Computed values

GGA-PBEsol gives a (101)-oriented CaNi₂Cu₄ surface (I4/mmm, no. 139) (7.6 Å thick film) an E_vac − E_F of 4.66 eV.
r²SCAN gives a (100)-oriented BaIn₂Te₄ surface (I422, no. 97) (12.7 Å thick film) an E_vac − E_VBM of 5.69 eV.